First-principles data

DFT-HSE06 gives an As-on-Ge substitution paired with the Ge vacancy in rutile germania in No. 136 (charge -2, spin 1/2, about C1 symmetry, nucleus: Ge with 6 O at 1.87 to 1.92 Å, 1.92 Å from the atom with the most spin) (remark: the isotropic part lacks core polarization) a ⁷³Ge principal hyperfine coupling constant of smallest magnitude of 10.7 MHz, a ⁷³Ge A-tensor principal component (second largest in magnitude) of 10.9 MHz and a germanium-73 hyperfine interaction along the principal axis of strongest coupling of 11.6 MHz.
r²SCAN on r²SCAN+rVV10 geometries predicts that an F atom (in F5W; bonded to W, and to Al of the surface; one of 3 alike) of the adsorbed product of the step WF6 → WF5* + F* on Al(111) (clean surface) (coverage 0.91 per nm²) (remark: the product may have lower forms) has a Bader effective charge of fluorine in the ground state of -0.81 e, a Bader charge on core-ionised F, counting the hole's positive charge of -0.09 e, an adsorbate's uptake of Bader electrons in response to core ionisation (overstates the charge transfer) of 0.65 and an initial-state F 1s CLS range over like atoms (max − min) of 0.40 eV.